At the r2SCAN level, the H_i–N_i pair in 4H-SiC [P63mc] (4H polytype, charge +1, Cs symmetry, local vibrational mode: the 5th highest of 5, in a phonon gap) (remark: its lab check passed, but had no case like this) shows a harmonic wavenumber of 653 cm-1, a harmonic wavenumber (¹⁵N in place of ¹⁴N at the defect's N) of 651 cm-1 and a harmonic wavenumber (¹³C in place of ¹²C at a C 1.09 Å from the defect's H) of 645 cm-1.

At the HSE06 level, a Sr_Ga center in zincblende GaAs (remark: not checked against measurements) shows a zero phonon line (electron capture at charge 0) of 0.84 eV, a relaxation energy (electron capture at charge 0) of 0.43 eV, a mean phonon energy (electron capture at charge 0) of 17 meV, a lower bound on the Huang Rhys factor (electron capture at charge 0) of 25.3, a classical barrier to nonradiative capture (electron capture at charge 0) of 0.10 eV and an emission peak if radiative (electron capture at charge 0) of 0.42 eV.

At the DD-RSH-CAM level, an erbium dopant on a tin site in rutile SnO2 (remark: a lower state may be missing; this method missed its lab check on levels) shows a zero phonon line (electron capture at charge 0) of 2.39 eV, a relaxation energy (electron capture at charge 0) of 1.33 eV, a mean phonon energy (electron capture at charge 0) of 47 meV, a lower bound on the Huang Rhys factor (electron capture at charge 0) of 28.5, a classical barrier to nonradiative capture (electron capture at charge 0) of 0.21 eV and an emission peak if radiative (electron capture at charge 0) of 1.06 eV.

At the B3LYP-D4/C-PCM level, the reaction of the F⁻ anion with GeCl(OH)2–OGeH3 (model compound for GeO2) that cleaves the Ge–O linkage in water (explicit solvation by 3 further H2O, 1 mol dm⁻³ etchant, by an associative mechanism) (remark: this method missed its lab check) shows a Gibbs energy rise at 25 °C (between the two points that set ωB97M-V's barrier) of 59.3 kJ/mol.

At the LAK on r2SCAN geometries level, a Ga atom (bonded to 4 O; 3.23 Å from the defect) at an O vacancy holding two H (charge +2; as one H on metal and a hydroxyl; the missing O was bonded to 3 Ga; nearest metals Ga at 1.8 Å, Ga at 1.9 Å, Ga at 2.4 Å, Ga at 3.1 Å and Ga at 3.5 Å) in a-Ga2O3 (remark: such values missed their lab check; a learned potential made the glass) shows a quadrupole coupling C_Q of ⁷¹Ga of 14.4 MHz.

At the PBEsol on rescaled r2SCAN geometries (VASP) level, B on Ge's site at the extrinsic stacking fault on (111) in Ge [Fd-3m] (charge 0, with its carrier, as in a heavily doped crystal, relative to its site in the bulk) (remark: not checked against measurements) shows a site energy (1.2 Å from the fault's middle, in cubic stacking) of 0.002 eV and a site energy (2.0 Å from the fault's middle, in hexagonal stacking) of 0.047 eV.

According to LAK on r2SCAN geometries, an O atom (bonded to 2 Ga and 1 Zn; 1.58 Å from the defect) at an O vacancy holding two H (charge +2; as one H on metal and a hydroxyl; the missing O was bonded to 1 In and 2 Ga; nearest metals Ga at 1.6 Å, Ga at 2.0 Å, In at 2.6 Å, Ga at 3.2 Å and Ga at 3.3 Å) in non-crystalline In–Ga–Zn oxide with [In]:[Ga]:[Zn] = 1:4:1 (remark: such values missed their lab check; a learned potential made the glass) has a quadrupole coupling C_Q of ¹⁷O of 3.66 MHz.

According to r2SCAN-D4//ωB97X-D3(BJ), the vapor-phase conversion of RhCl(PF3)2 into RhH(CH3)Cl(PF3)2 via CH4 oxidative addition (remark: the same calculation in ωB97M-V missed its lab check on activation energies; part of the path wasn't followed, so the barrier may be higher) has an activation enthalpy at 298 K (from separated reactants, singlet path) of 53.2 kJ/mol.